First-principles data

With DFT (PBEsol), we obtain for K2Ca2BiAs (P4mm) a bulk modulus B of 20 GPa.
With DFT (PBEsol), we obtain for AgPS (Pnma) a bulk modulus B of 66 GPa.
Calculations on KLaSi2O6 (Fm-3m) with MACE-MPA-0 (machine-learned potential) yield a bulk modulus B of 216 GPa.
With SevenNet-l3i5 (machine-learned potential), we obtain for intermetallic W$_4$Nb$_3$Mo (Cm) a bulk modulus B of 244 GPa.